Calculated properties

Task: estimate the LAK on r2SCAN geometries result for a Ga atom (with a share of the trapped electrons; neighbours O at 1.86, 1.94 and 1.95 Å; nearest metal Ga at 2.53 Å; 1.42 Å from the defect) at an O vacancy with one H 2.6 Å away (charge -1; as H on metal; the missing O was bonded to 3 Ga; the metals nearest to the vacant site are Ga at 1.4 Å, Ga at 1.6 Å, Ga at 2.2 Å, Ga at 3.4 Å and Zn at 3.4 Å) in amorphous gallium zinc oxide with an atomic Ga:Zn ratio of 2:1 (remark: such values missed their lab check; a learned potential made the glass; metals trap two of the electrons).
Answer: quadrupole interaction constant C_Q of the ⁷¹Ga nucleus -25.3 MHz and EFG asymmetry parameter η 0.58

Task: estimate the HSE06 + one-dimensional multiphonon theory result for the Fe_Ga–Nᵢ complex in hexagonal GaN (total magnetic moment 3 μB for q = +1 and 4 μB for q = 0, metastable configuration at q = +1) (remark: may be a broken-symmetry spin state; other routes probably dominate; such values missed their lab check badly, and real capture can be far faster).
Answer: σn(T = 300 K) for direct multiphonon capture of an electron at a defect of charge +1 2.9e-22 cm², σn(T = 150 K) for direct multiphonon capture of an electron at a defect of charge +1 2.1e-22 cm², σn(T = 450 K) for direct multiphonon capture of an electron at a defect of charge +1 6.3e-22 cm², nonradiative electron capture coefficient at 300 K, direct multiphonon emission, for a center initially in charge state +1 7.5e-15 cm³/s and Ea of the electron capture cross section around 300 K, defect initially in charge state +1 0.04 eV

Task: estimate the r2SCAN + harmonic transition-state theory result for migration of the S interstitial in tetragonal Al₃Ru₂ (space group I4/mmm, #139) (slowest axis ∥ [001]) (remark: not checked against measurements; most of the impurity would be trapped at vacancies, so a measured diffusivity would be lower).
Answer: log10 of the diffusion coefficient in m²/s at 100 °C -47.2, log10 of the diffusion coefficient in m²/s at 400 °C -28.6, log10 of the diffusion coefficient in m²/s at 800 °C -20.0, diffusion activation energy Q (from the slope of the Arrhenius plot at 400 °C) 3.08 eV and log10 of the diffusion pre-exponential factor D0 (m²/s) at 400 °C -5.5

Task: estimate the r2SCAN+rVV10 result for rocksalt-structured ZnO with 25% of its cation sites taken by Na and 25% by Sc (stress-free, Zn₂₄Na₁₂Sc₁₂O₄₈ SQS supercell, one configuration) (remark: not checked against measurements).
Answer: cell parameter a 4.371 Å

Q: What does harmonic transition-state theory on rev-vdW-DF2 give for the reaction Al(iPr-amd)(CH3)2* → Al(CH3)2* + iPr-amd* on Co(0001) (iPr-amd: N,N'-diisopropylacetamidinate) (remark: this method missed its lab check on barriers; the barrier may be far too high, as the path may not begin at the reactant's lowest pose; only an estimate, as no saddle converged)?
A: The log10(kf/s⁻¹) at 200 °C is -0.4, the log10(kf/s⁻¹) at 300 °C is 1.4, the log10(kf/s⁻¹) at 400 °C is 2.7, the lg(k_rev/s⁻¹) at 300 °C, site-normalised, unit coverages is 0.6 and the log10 of the reactive sticking coefficient at 300 °C is -7.9.

Q: What does rev-vdW-DF2 give for decomposition of adsorbed CCCO to adsorbed C2 and adsorbed CO on the Rh(100) surface?
A: The C···C distance in the TS, breaking bond is 2.01 Å, the abs(ν_imag) at the TS, rigid slab is 348 cm^-1, the Q_ads^TS (Bader, net) is -0.66 e and the ZPE correction to the forward barrier is -0.05 eV.

Q: What does LAK ΔSCF on r2SCAN geometries give for an O atom (neighbours Ga at 1.81 Å (which has 4 O), Ga at 1.90 Å (4 O), Zn at 1.93 Å (3 O); 2.77 Å from the defect) at an O vacancy holding one H (charge +1; as H on metal; the missing O was bonded to 2 Ga and 1 Zn; nearest metals Ga at 1.6 Å, Zn at 2.3 Å, Ga at 2.8 Å, Ga at 2.8 Å and Ga at 3.2 Å) in amorphous gallium zinc oxide with an atomic Ga:Zn ratio of 5:1 (remark: not checked against measurements; a learned potential made the glass; without the cell's charged background, about 0.2 eV higher per unit of positive charge)?
A: The XPS chemical shift ΔEb of the O 1s level relative to its mean in the defect-free film is 0.66 eV.

Q: What does DFT (r2SCAN) give for an O atom (bonded to 2 Ga and 1 Zn; 2.94 Å from the defect) at an O vacancy (charge 0; the missing O was bonded to 2 Ga and 2 Zn; nearest metals Ga at 1.5 Å, Zn at 1.6 Å, Zn at 2.3 Å, Ga at 2.7 Å and Ga at 3.5 Å) in amorphous indium gallium zinc oxide with an atomic ratio of In:Ga:Zn = 1:3:6 (remark: such values missed their lab check; a learned potential made the glass)?
A: The ¹⁷O QCC (C_Q) is 5.73 MHz and the EFG asymmetry parameter η is 0.31.